r²SCAN predicts that an O vacancy near the interface of SiO2 on the (0001) and (000-1) faces of 4H-SiC (3.1 Å into the amorphous SiO2 from interface 1, the Si face, (0001), of 4H-SiC against SiO2, at a site bonded to 2 Si) (remark: one site in one model; the same calculation in HSE06 missed its lab check) has an effective correlation energy U for defect charge q = +1 of -0.94 eV.
HISS gives oxygen interstitial in low-density a-InGaZnO4 with a density of 4.75 g cm⁻³ (at a site where it rests at charge 0 as a peroxide ion, with O bonded to Zn at 1.95 Å, In at 2.15 Å, and O bonded to Zn at 2.12 Å, In at 2.29 Å, In at 2.31 Å) (remark: a learned potential made the glass; not checked against measurements, and a related check on crystals missed; a single hole may be bound too weakly; one site in one model) an effective electron–electron correlation energy U of -0.12 eV.